Within r2SCAN, a Ga atom (bonded to 4 O; 2.40 Å from the defect) at interstitial H (charge -1; as a hydroxyl; nearest metals Ga at 2.4 Å, Ga at 2.5 Å, Zn at 2.8 Å, Ga at 2.9 Å and Ga at 3.1 Å) in InGaZnO₄ (amorphous) (remark: such values missed their lab check; a learned potential made the glass; metals trap two of the electrons, and in HSE06 such forms are almost never as stable as charge +1) is found to have a quadrupole interaction constant C_Q of the ⁷¹Ga nucleus of 19.2 MHz and an asymmetry parameter of the nuclear quadrupole interaction of 0.72.
Within HSE06 on r²SCAN geometries, a Ga atom (bonded to 5 O; 3.90 Å from the defect) at an O vacancy holding one H (charge -1; as H on metal; the missing O was bonded to 3 Ga; nearest metals Ga at 1.7 Å, Ga at 1.9 Å, Ga at 2.3 Å, Ga at 3.4 Å and Ga at 3.6 Å) in Ga₂O₃ (amorphous) (remark: such values missed their lab check; a learned potential made the glass; metals trap two of the electrons, and in HSE06 such forms are almost never as stable as charge +1) is found to have a quadrupole interaction constant C_Q of the ⁷¹Ga nucleus of -25.1 MHz.
A Ga atom (bonded to 5 O; 3.76 Å from the defect) at interstitial H (charge +1; as a hydroxyl; nearest metals Ga at 2.4 Å, In at 2.6 Å, In at 2.6 Å, In at 2.9 Å and In at 3.2 Å) in amorphous In-Ga-O with In:Ga = 1:1 was studied in r2SCAN (remark: such values missed their lab check; a learned potential made the glass), where its quadrupole interaction constant C_Q of the ⁷¹Ga nucleus equals 13.2 MHz and its asymmetry parameter of the nuclear quadrupole interaction equals 0.44.
Within r2SCAN, a Ga atom (bonded to 4 O; 3.37 Å from the defect) at interstitial H (charge -1; as a hydroxyl; nearest metals Zn at 2.4 Å, In at 2.7 Å, Ga at 2.7 Å, Zn at 2.7 Å and In at 2.8 Å) in a-InGaZnO (In:Ga:Zn = 1:3:2) (remark: such values missed their lab check; a learned potential made the glass; metals trap two of the electrons, and in HSE06 such forms are almost never as stable as charge +1; includes a lasting rearrangement of the glass) is found to have a quadrupole interaction constant C_Q of the ⁷¹Ga nucleus of 20.2 MHz and an asymmetry parameter of the nuclear quadrupole interaction of 0.32.